Computed values

near-interface oxygen vacancy in a-HfO$_2$/a-InGaZn$_4$O$_7$, z = 1.0 Å into amorphous HfO$_2$, with z = 0 at interface 1; TASK (remark: one site in one model; shallow levels aren't counted; the defect moves or rebonds away from this site; a lower structure may be missing); equilibrium charge state over the entire bandgap of amorphous InGaZn$_4$O$_7$ 2 e
missing O atom with 2 H atoms added, near the boundary of amorphous Al$_2$O$_3$ on amorphous InGaZn$_4$O$_7$, z = 5.2 Å into amorphous Al$_2$O$_3$, with z = 0 at interface 1; r²SCAN (remark: one site in one model; shallow levels aren't counted; the passivant doesn't stay bonded at the defect; includes a wider rearrangement of the stack); equilibrium charge state over the entire bandgap of amorphous InGaZn$_4$O$_7$ 4 e